(112̄1) hexagonal Laves phase NbFe₂ surface
functional: DFT-r2SCAN
surface energy σ: 2.8 J/m^2

lithium indium telluride (Pna2₁), light: 520, lifetime: 1, gap: HSE06, bands: semilocal
functional: HSE06, with r2SCAN's spin-orbit correction
calculated cell absorber E_g: 2.08 eV
experimental value: LiInTe2 (chalcopyrite, I-42d): band gap 1.46 eV